Simulation summary

Calculations on orthorhombic PdIr3GeSi (space group Pmma) with MACE-MPA-0 (machine-learned potential) yield an E_form of -0.21 eV atom⁻¹.